Ba1 Cd1 (Pm-3m, No. 221) was studied in revTPSS, where its net spin moment equals 0.00 μB per atom. MnIn2I8 (C2/c) was studied in r2SCAN+U+rVV10, where its calculated direct band gap equals 2.19 eV. In2V2O7 (Cm) (start: HSE06) was studied in spin-polarised G₀W₀@HSE06, where its energy of the lowest unoccupied d state relative to the CBM (G0W0 on HSE06) equals 0.00 eV. As1 Bi2 S1 (R-3m, No. 166) was studied in derived from the RPA on the volume (on r2SCAN's orbitals), where its RPA mass density equals 8.50 g/cm^3.